Computed values

Q: What does r2SCAN (VASP, relaxed) give for substitutional S on Si site 1 (1 Ti and 4 Si neighbors) in layer 2 of the a-Ti₀.₅₀Si₀.₅₀/Si interface (sample 11)?
A: The segregation energy with respect to a bulk site is -1.36 eV, the electron Schottky barrier shift Δφ_Bn is -0.102 eV and the dopant-induced volume change ΔV is 6.16 Å³.

Q: What does r2SCAN (CP2K, on a learned potential's structure) give for a Σ7 twist (0001) grain boundary in Ru with S for its roomy atom and S for its tight atom?
A: The specific resistance is 0.6635 fΩ m².

Q: What does r2SCAN (our DFT code, on a learned potential's structure) give for a Σ3(112) boundary in tungsten containing an interstitial sulfur impurity at site 1?
A: The specific resistance is 2.657 fΩ m².

Q: What does PET-MAD (a learned potential) give for oxygen on Tc(0001) at +6% strain?
A: The O adsorption energy at 1/4 ML coverage is -4.91 eV, the adsorption energy E_ads of the O added between 1/4 and 1/2 ML is -4.54 eV, the incremental adsorption energy of O from 1/2 to 1 ML coverage is -4.11 eV and the perpendicular stretch frequency ν_⊥ of O adatoms at 1/4 ML is 481 cm⁻¹.

Q: What does r2SCAN (VASP, relaxed) give for In for Si in plane 2 (site 2, with 4 Si as neighbours) at a contact of amorphous Ti0.33Si0.67 on Si, sample 4?
A: The segregation energy with respect to a bulk site is -0.688 eV, the electron Schottky barrier shift Δφ_Bn is 0.291 eV and the dopant-induced volume change ΔV is 5.19 Å³.

Q: What does LDA (SIESTA, on a learned potential's structure, basis: double-ζ polarised, mesh ang: 32, reach ang: 12, transmission mesh ang: 130) give for Mo Σ3(112) with substitutional S at the expanded GB site?
A: The specific resistance is 0.9825 fΩ m².

Q: What does r2SCAN (our DFT code, on a learned potential's structure, coarse mesh) give for a Σ = 11 (332) CSL boundary in tungsten with O inserted in void 3 and H in place of the loosely packed W atom?
A: The ΔE_seg per defect is -1.41 eV and the specific grain-boundary energy is 0.646 J m⁻².

Q: What does PET-MAD (a learned potential) give for a Σ7 twist (111) grain boundary in Cu, second form, with C in hole 1 and C for its roomy atom?
A: The ΔE_seg per defect is -0.645 eV, the specific grain-boundary energy is 0.122 J m⁻² and the excess volume V_ex is 0.659 Å.